Within MEAM (force field), rocksalt TiN (-1.5% biaxial strain in the (001) plane) (remark: without LO-TO splitting) is found to have a top zone-centre optical mode of 590 cm^-1.
Within DFT-LDA, HfGeO4 (Cmmm) (+1% biaxial strain in the (001) plane) (remark: without LO-TO splitting) is found to have a top zone-centre optical mode of 801 cm^-1.